First-principles data

When MoPt3Si2 (space group P4/mmm) is calculated with r²SCAN+rVV10, the mean atomic volume is 14.4 Å^3/atom. We ran HSE12s on YCuS₂ (space group C2/m) (fixed YCuSe₂ cell) and found that its theoretical Eg is 3.01 eV. We ran PBEsol on Sn₆Al₂PN (space group C2/m) and found that its ΔEf is 0.21 eV atom⁻¹. We ran EAM (force field) on MoPd4 (space group R-3m) and found that its c44 is 30.44 GPa, its VRH Poisson's ratio is 0.392, its isotropic aggregate VP is 4.196 km s⁻¹, its transverse sound velocity vt of the polycrystalline aggregate is 1.770 km s⁻¹ and its θD from the mean sound velocity is 240.1 K. We ran GW (G0W0@PBE) on NaCl₃ (sodium trichloride) (space group R3̄m) and found that its theoretical Eg is 5.07 eV. When ZrSiS4 (space group I41/a) is calculated with PBEsol, the hole conductivity effective mass (directional harmonic mean) is 0.491 m0. When MgY₃Ga₂ (space group P4/mmm) is calculated with r2SCAN, the mean atomic volume is 24.2 Å^3/atom. When Sn₂MgO₃ (space group Pmn2₁) is calculated with SCAN, the hole conductivity effective mass (directional harmonic mean) is 0.488 m0.